Formula  Functional  Remark  E_TS − E_IS, with the reactants adsorbed separately as the initial state [eV]
reaction Al(CH3)2* + CuI* → Al(CH3)2I* + Cu* on Al/Cu-terminated θ-CuAl2(101)  optB88-vdW//rev-vdW-DF2  the same calculation in rev-vdW-DF2 missed its lab check  0.21